transition-state theory on optB88-vdW//r²SCAN+rVV10 run on clean W(110) surface, MoOCl4 adsorbed on a full inhibitor layer of aniline (bound by aniline → C6H6N* + ½ H2; 2.0 per nm²), less one molecule per cell,, 1.48 nm² periodic slab, gas held at 10 Pa (remark: not checked against measurements; with estimated vibrations) finished: log10 of the fractional coverage of physisorbed or chemisorbed intact molecules in equilibrium with the gas at 400 °C, not counting reactions = 0.0